Calculated properties

BaTi2Te4 (P2/m, monoclinic)
functional: optB88-vdW
remark: the magnetic order is undecided
maximum local magnetic moment: 0.81 μB
μ0M: 0.09 T
absolute spin polarisation at the Fermi level: 60 %
lowest energy among non-FM spin configurations, referenced to FM: 0.0 meV per magnetic atom

tungsten(IV) oxide (Pnma, orthorhombic)
functional: r2SCAN+U
total magnetic moment per atom: 0.67 μ_B/atom